{"formula": "Mg₃O₂Se", "sg": "P3̄m1", "xc": "PBEsol", "density [g cm⁻³]": 3.998, "average distance from each atom to its closest neighbor [Å]": 2.285, "unit-cell parameter a [Å]": 3.278, "lattice constant c [Å]": 8.210, "mean Se–neighbor distance (6 nearest neighbors) [Å]": 2.579}
{"formula": "Zr2TaTiSi4", "sg": "Pm", "case": "1 + 1 superlattice", "xc": "PET-MAD-S 1.6 (machine-learned potential)", "V/N [Å³ per atom]": 16.2}
{"formula": "Cd₂AsBr", "case": "atomically thin sheet, parallel-stacked bilayer, Cd on top of Cd", "xc": "HSE06", "calculated minimum direct energy gap [eV]": 0.258}
{"formula": "ScInGa₂O₆", "sg": "P6̄m2", "case": "(2+2) SL", "xc": "MACE-MPA-0 (machine-learned potential)", "B0 [GPa]": 166}
{"formula": "Sr₂SeS", "sg": "P4/mmm", "case": "(1+1) SL", "xc": "GW (G₀W₀@PBE)", "calculated energy gap [eV]": 3.76}
{"formula": "GaS", "case": "atomically thin sheet, double layer, 180° relative rotation, S facing a hollow of the other layer", "xc": "HSE03", "calculated minimum direct energy gap [eV]": 2.908}
{"formula": "InAuB₂C₂", "sg": "P3̄m1", "xc": "rVV10", "near-Fermi-level density of states (DOS, window half-width ≈ 0.4 eV) [states/eV per atom]": 0.341}
{"formula": "TaNb₅C₃N₃", "sg": "P31m", "case": "(1+1) SL", "xc": "PBE", "remark": "doubtful: it includes the strain energy of another functional's geometry", "E_f [eV/atom]": -0.90}
{"formula": "CoNi₂Cu₃", "sg": "P3m1", "xc": "PBEsol", "E_f [eV/atom]": 0.03}
{"formula": "Co2Ni2SiGe3", "sg": "Pm", "case": "1 + 1 superlattice", "xc": "PBE", "V/N [Å³ per atom]": 13.1}
{"formula": "MnFeW₂Si₄", "sg": "Pmm2", "case": "(1+1) SL", "xc": "RPBE", "near-Fermi-level density of states (DOS, window half-width ≈ 0.4 eV) [states/eV per atom]": 0.622, "spin polarization P close to the Fermi level [%]": -0.02, "maximum spin magnetic moment on a single atom [Bohr magnetons]": 1.234}
{"formula": "ScAlN₂", "sg": "P4/mmm", "xc": "SevenNet-0 (machine-learned potential)", "E_f [eV/atom]": -1.46}
{"formula": "NbMoNi₆", "sg": "P2₁/m", "case": "(2+2) SL", "xc": "PW91", "V/N [Å³ per atom]": 12.1}
{"formula": "GaAlAsP", "sg": "Pmm2", "case": "(1+1) SL", "xc": "GLLB-SC", "hole effective mass (harmonic mean over directions) [m_e]": 0.261}
{"formula": "Pb₂TeSe", "sg": "P4/nmm", "xc": "PBEsol", "V/N [Å³ per atom]": 31.0}
{"formula": "InS", "case": "atomically thin sheet, parallel-stacked bilayer, S on top of S", "xc": "PBE+D3(BJ)", "E_vac − E_VBM [eV]": 6.19}
{"formula": "CsKAl₂F₈", "sg": "P4̄m2", "case": "(1+1) SL", "xc": "PBEsol", "conduction-band effective mass [m_e]": 0.56}
{"formula": "LaCo₂Ge₂", "sg": "I4/mmm", "xc": "LDA", "remark": "doubtful: it includes the strain energy of another functional's geometry", "E_f [eV/atom]": -0.63}
{"formula": "YNiIr", "sg": "Imma", "case": "1 + 1 superlattice", "xc": "PBEsol", "V/N [Å³ per atom]": 16.1}
{"formula": "matlockite-type BaFI", "sg": "P4/nmm", "xc": "LDA", "remark": "doubtful", "hole effective mass (harmonic mean over directions) [m_e]": 0.846}
{"formula": "Nb4AlGaC2", "sg": "P-6m2", "case": "1 + 1 superlattice", "xc": "PBE", "E_f [eV/atom]": -0.60}
{"formula": "BiSbTe3", "case": "sheet, two layers, turned 180°, Te over Te", "xc": "MACE-MPA-0+D3(BJ) (machine-learned potential)", "interlayer binding energy Eb of the two sheets [J m-2]": 0.268}
{"formula": "Hf2ZrCB2", "sg": "P3m1", "xc": "PBEsol", "E_f [eV/atom]": -0.62}
{"formula": "Al₂SeS", "case": "atomically thin sheet, bilayer, parallel stacking, Se over S", "xc": "HSE06", "remark": "doubtful", "E_vac − E_VBM [eV]": 6.47}